Computed values

gaseous i-C3F7I, name: heptafluoro-2-iodopropane / r2SCAN-D4//ωB97X-D3(BJ) (remark: this method's mean absolute error is over its lab check's limit) / vertical ionization energy 10.22 eV
the gas-phase ion-pair formation e⁻ + Ru(CO)3(CNMe) → Ru(CO)2(CNMe)⁻ + CO⁺ + e⁻, CNMe: methyl isocyanide / ωB97M-V//ωB97X-D3(BJ) (remark: not checked against measurements) / thermochemical threshold energy at 0 K 14.88 eV
gaseous WCl(NMe2)5 / PBE0-D3(BJ) / dipole moment 4.46 D / HOMO energy -5.63 eV / computed HOMO-LUMO gap 4.06 eV / zero-point energy 1086.9 kJ/mol / standard entropy at 298 K 691 J/(mol K) / harmonic wavenumber of the strongest infrared band 994 cm-1
SiClCH3 adsorbate on (021)-oriented C49 TiSi2 terminated by its Si plane (lattice constants a < c < b) / rev-vdW-DF2 / net Bader charge on the adsorbate 0.00 e / work function change on adsorption (one adsorbate per 1.36 nm²) -0.17 eV / highest harmonic wavenumber of the adsorbate 3040 cm-1
amorphous gallium-zinc oxide (2:1 Ga:Zn), O atom (neighbours Ga at 1.83 Å (which has 4 O), Ga at 1.86 Å (3 O), Zn at 2.07 Å (4 O); 2.73 Å from the defect) at an O vacancy (charge +1; the missing O was bonded to 3 Ga; nearest metals Ga at 1.6 Å, Ga at 1.9 Å, Ga at 2.2 Å, Zn at 3.4 Å and Ga at 3.5 Å) / LAK on r2SCAN geometries (remark: not checked against measurements; a learned potential made the glass; this form is never the stable one in HSE06) / isotropic ¹⁷O hyperfine coupling -34.5 MHz / principal ¹⁷O hyperfine value (smallest in size) -23.5 MHz / principal ¹⁷O hyperfine value (middle in size) -23.7 MHz / principal ¹⁷O hyperfine value (largest in size) -56.3 MHz
monoclinic HfO2 in P21/c, H interstitial defect paired with a C atom occupying an O lattice site (H_i–C_O), charge 0, spin 1/2, on the O site with 3 Hf at a mean 2.08 Å, about C1 symmetry, nucleus: Hf with 6 O at 2.03 to 2.27 Å and 1 C at 2.30 Å, 2.3 Å from the atom with the most spin / hybrid DFT (HSE06) (remark: this charge is never the stable one) / net spin on the atom (in its Voronoi cell) 0.042 electrons / net s spin on the atom (in its PAW sphere) 0.002 electrons / net p spin on the atom (in its PAW sphere) 0.003 electrons / net d spin on the atom (in its PAW sphere) 0.033 electrons
CHI⁺ + H + 2e⁻ channel in electron ionization of gaseous CH2I / ωB97M-V//ωB97X-D3(BJ) (remark: not checked against measurements) / thermochemical threshold energy at 0 K 13.05 eV
an isolated pair of neutral Ga and Cd atoms, lowest electronic state found, the interaction energy over the bare nuclei's repulsion / scalar-relativistic r2SCAN (remark: not checked against measurements) / screening function (2.2 Å apart) 4.25e-05 / screening function (2.4 Å apart) -2.03e-05 / screening function (2.6 Å apart) -4.78e-05